Calculated properties

Within DFT (r2SCAN), F-43m GaAs with [Si_As] = 1.4×10²¹ cm⁻³ (6.25% of As sites) (neutral dopants on a regular lattice, r2SCAN cell of the dopant-free crystal, SOC off) (remark: not checked against measurements) is found to have an energy of the conduction valley at L relative to the band edge (undoped host) of 0.411 eV and a change on doping in the energy of the conduction valley at L relative to the band edge of -0.076 eV.

F-43m GaAs with [O_As] = 1.4×10²¹ cm⁻³ (6.25% of As sites) (neutral dopants on a regular lattice, r2SCAN cell of the dopant-free crystal, SOC off) was studied in DFT (r2SCAN) (remark: not checked against measurements; its carriers are neither clearly free nor bound), where its energy of the conduction valley at L relative to the band edge (undoped host) equals 0.411 eV.

Within LAK on r²SCAN geometries, Bi-doped SiGe (F-43m, 3.7×10²⁰ cm⁻³, 1.56% of Ge sites substituted) (ordered alloy phase, periodic dopants in the neutral charge state, undoped r2SCAN lattice vectors, spin-orbit effects omitted) (remark: not checked against measurements) is found to have an energy of the conduction valley at L relative to the band edge (undoped host) of 0.451 eV and a change on doping in the energy of the conduction valley at L relative to the band edge of 0.000 eV.

In-doped SiGe (F-43m, 7.3×10²⁰ cm⁻³, 3.12% of Ge sites substituted) (ordered alloy phase, periodic dopants in the neutral charge state, undoped r2SCAN lattice vectors, spin-orbit effects omitted) was studied in HSE06 on r²SCAN geometries (remark: not checked against measurements), where its energy of the conduction valley at L relative to the band edge (undoped host) equals 0.427 eV and its change on doping in the energy of the conduction valley at L relative to the band edge equals 0.019 eV.

Within LAK on r²SCAN geometries, C-doped SiGe (F-43m, 7.3×10²⁰ cm⁻³, 3.12% of Ge sites substituted) (ordered alloy phase, periodic dopants in the neutral charge state, undoped r2SCAN lattice vectors, spin-orbit effects omitted) (remark: not checked against measurements) is found to have an energy of the conduction valley at L relative to the band edge (undoped host) of 0.451 eV and a change on doping in the energy of the conduction valley at L relative to the band edge of -0.031 eV.

N-doped SiGe (F-43m, 7.3×10²⁰ cm⁻³, 3.12% of Si sites substituted) (ordered alloy phase, periodic dopants in the neutral charge state, undoped r2SCAN lattice vectors, spin-orbit effects omitted) was studied in HSE06 on r²SCAN geometries (remark: not checked against measurements), where its energy of the conduction valley at L relative to the band edge (undoped host) equals 0.427 eV.

Within LAK on r²SCAN geometries, Sn-doped SiGe (F-43m, 8.7×10²⁰ cm⁻³, 3.7% of Ge sites substituted) (ordered alloy phase, periodic dopants in the neutral charge state, undoped r2SCAN lattice vectors, spin-orbit effects omitted) (remark: not checked against measurements) is found to have an energy of the conduction valley at L relative to the band edge (undoped host) of 0.451 eV and a change on doping in the energy of the conduction valley at L relative to the band edge of 0.014 eV.

Ge-doped GaAs (F-43m, 3.4×10²⁰ cm⁻³, 1.56% of Ga sites substituted) (neutral dopants on a regular lattice, r2SCAN cell of the dopant-free crystal, SOC off) was studied in LAK on r²SCAN geometries (remark: not checked against measurements), where its energy of the conduction valley at L relative to the band edge (undoped host) equals 0.271 eV.